Task: estimate the r2SCAN-D4//ωB97X-D3(BJ) result for the gas-phase electron-impact dissociative ionization CoH2Cl + e⁻ → H⁺ + CoHCl + 2e⁻ (remark: not checked against measurements; a ground state's spin is unsure; a species has a lower, rearranged form).
Answer: thermochemical threshold Eth(0 K) 14.76 eV

Q: What does CCSD(T)//ωB97X-D3(BJ) give for the gas-phase dissociative ionization e⁻ + SnMeBr3 → SnBr3⁺ + CH3 + 2 e⁻ (remark: not checked against measurements)?
A: The thermochemical threshold Eth(0 K) is 11.04 eV.

Q: What does r2SCAN-D4//ωB97X-D3(BJ) give for the gas-phase dissociative electron attachment e⁻ + FeI(CO) → Fe(CO)⁻ + I (remark: not checked against measurements)?
A: The thermochemical threshold Eth(0 K) is 2.75 eV.

Q: What does CCSD(T)//ωB97X-D3(BJ) give for the gas-phase electron-impact dissociative ionization e + SeI4 → SeI3⁺ + I + 2e (remark: not checked against measurements)?
A: The thermochemical threshold Eth(0 K) is 8.05 eV.

Q: What does r2SCAN-D4//ωB97X-D3(BJ) give for the gas-phase DEA reaction GaCl2Br + e⁻ → GaCl2 + Br⁻ (remark: not checked against measurements)?
A: The thermochemical threshold Eth(0 K) is 0.21 eV.

Task: estimate the B2GP-PLYP-D3(BJ)//ωB97X-D3(BJ) result for gas-phase negative ion formation via e⁻ + CoClBr2 → CoClBr⁻ + Br (remark: not checked against measurements).
Answer: thermochemical threshold Eth(0 K) -1.58 eV

Task: estimate the PBE0-D3(BJ)//ωB97X-D3(BJ) result for the gas-phase electron-impact dissociative ionization e + AlCl3(C2H4) → AlCl2(C2H4)⁺ + Cl + 2e (remark: not checked against measurements).
Answer: thermochemical threshold Eth(0 K) 11.55 eV

Task: estimate the r2SCAN-D4//ωB97X-D3(BJ) result for the gas-phase dissociative electron attachment e⁻ + NiHF → NiF + H⁻ (remark: not checked against measurements; an electronic state is unsure).
Answer: thermochemical threshold Eth(0 K) 2.29 eV